First-principles data

When rhombohedral Cd1 Ge1 Mg1 O6 Sn1 [#146] is calculated with PBE (remark: doubtful: it includes the strain energy of another functional's geometry), the ΔE_mix vs. R3 MgCdSn2O6 and R3 MgCdGe2O6 is 11.81 meV atom⁻¹.